DFT results

Al₈Mo₃ [C2/m], 0.2 at.% excess Al, cell with β = 101° / RPBE + transition-state theory with r²SCAN vibrations (remark: the same calculation in r2SCAN missed its lab check on diffusion in compounds; a lower path may exist) / Arrhenius activation energy at 300 °C of the net-transport (not tracer) diffusivity of Al (along c): 3.45 eV / log10 of the net-transport (not tracer) diffusivity of Al in cm²/s at 100 °C (along c): -47.6 / log10 of the net-transport (not tracer) diffusivity of Al in cm²/s at 300 °C (along c): -31.3 / log10 of the net-transport (not tracer) diffusivity of Al in cm²/s at 400 °C (along c): -26.8
zirconium trialuminide [Pm3̄m], stoichiometric crystal / PBEsol + transition-state theory with r²SCAN vibrations (remark: the same calculation in r2SCAN missed its lab check on diffusion in compounds; a lower path may exist) / Arrhenius activation energy at 300 °C of the net-transport (not tracer) diffusivity of Al: 1.64 eV / log10 of the net-transport (not tracer) diffusivity of Al in cm²/s at 100 °C: -24.5 / log10 of the net-transport (not tracer) diffusivity of Al in cm²/s at 300 °C: -16.7 / log10 of the net-transport (not tracer) diffusivity of Al in cm²/s at 400 °C: -14.6
scandium trialuminide [Pm3̄m], 0.2 at.% excess Al / r²SCAN + transition-state theory with r²SCAN vibrations (remark: this method missed its lab check on diffusion in compounds; a lower path may exist) / Arrhenius activation energy at 300 °C of the net-transport (not tracer) diffusivity of Al: 2.74 eV / log10 of the net-transport (not tracer) diffusivity of Al in cm²/s at 100 °C: -37.5 / log10 of the net-transport (not tracer) diffusivity of Al in cm²/s at 300 °C: -24.6 / log10 of the net-transport (not tracer) diffusivity of Al in cm²/s at 400 °C: -21.0 / prefactor of the net-transport (not tracer) diffusivity of Al: 0.3 cm²/s / activation volume of the net-transport (not tracer) diffusivity of Al: 0.97 atomic volumes
Al₂Sc [Fd3̄m], 0.2 at.% excess Al / PBEsol + transition-state theory with r²SCAN vibrations (remark: the same calculation in r2SCAN missed its lab check on diffusion in compounds; a lower path may exist) / Arrhenius activation energy at 300 °C of the net-transport (not tracer) diffusivity of Al: 2.45 eV / log10 of the net-transport (not tracer) diffusivity of Al in cm²/s at 100 °C: -33.0 / log10 of the net-transport (not tracer) diffusivity of Al in cm²/s at 300 °C: -21.5 / log10 of the net-transport (not tracer) diffusivity of Al in cm²/s at 400 °C: -18.3